Q: What does r²SCAN give for LiSrCuO2 in Cm (no spin)?
A: The ΔHf is -1.89 eV atom⁻¹.

Q: What does r²SCAN+rVV10 give for InHfSbS5 in P3m1?
A: The ΔHf is -0.92 eV atom⁻¹.

Q: What does r²SCAN+rVV10 give for Bi3Se2S2 in C2/m?
A: The ΔHf is -0.29 eV atom⁻¹.

Q: What does r²SCAN give for Ni12Be5AlSi6 in P3?
A: The ΔHf is -0.51 eV atom⁻¹.

Task: estimate the r²SCAN+U+rVV10 result for Fe2O2(OH)2·H2O in P2_1.
Answer: ΔHf -1.35 eV atom⁻¹

Task: estimate the HSEsol result for Ba2Sb2Te5 in P21/c (no spin).
Answer: ΔHf -0.96 eV atom⁻¹

Q: What does r²SCAN+rVV10 give for Sn2GeO6 in P321?
A: The ΔHf is -1.93 eV atom⁻¹.

Task: estimate the r²SCAN result for CsFeSe2 in C2/c.
Answer: ΔHf -0.92 eV atom⁻¹

Task: estimate the LAK result for Ca2AuRuO6 in Imma.
Answer: ΔHf -1.88 eV atom⁻¹

Q: What does r²SCAN give for Zn2BeWN4 in I-4?
A: The ΔHf is -0.59 eV atom⁻¹.

Q: What does r²SCAN give for Ta5B3 in P2/m?
A: The ΔHf is -0.68 eV atom⁻¹.

Q: What does r²SCAN give for ScW2Ge in P-1?
A: The ΔHf is -0.38 eV atom⁻¹.

Task: estimate the r²SCAN+rVV10 result for Hf2Si3Bi2 in Pmm2.
Answer: ΔHf -0.32 eV atom⁻¹

Q: What does r²SCAN+rVV10 give for GaP3N6 in P2_1/c?
A: The ΔHf is -0.59 eV atom⁻¹.

Q: What does HSE06 give for Ba2Fe6O11 in C2?
A: The ΔHf is -2.00 eV atom⁻¹.

Task: estimate the r²SCAN result for InGaO in Pmma.
Answer: ΔHf -0.96 eV atom⁻¹

Q: What does r²SCAN+U give for Mo10O27 in P2/m?
A: The ΔHf is -1.90 eV atom⁻¹.

Q: What does r²SCAN+rVV10 give for NbWS5 in P2_1?
A: The ΔHf is -0.90 eV atom⁻¹.

Task: estimate the r²SCAN+rVV10 result for SiSe3 in Cc.
Answer: ΔHf -0.35 eV atom⁻¹

Q: What does r²SCAN give for YSi5 in P2/m?
A: The ΔHf is -0.28 eV atom⁻¹.

Q: What does r²SCAN+rVV10 give for Ag4MnO3S in P1?
A: The ΔHf is -0.90 eV atom⁻¹.

Task: estimate the r²SCAN+rVV10 result for NiCo3S4 in R3m.
Answer: ΔHf -0.41 eV atom⁻¹

Task: estimate the r²SCAN result for TiFe2As in I4/mmm.
Answer: ΔHf -0.20 eV atom⁻¹

Q: What does r²SCAN give for V3Co2Si in Fd-3m?
A: The ΔHf is -0.30 eV atom⁻¹.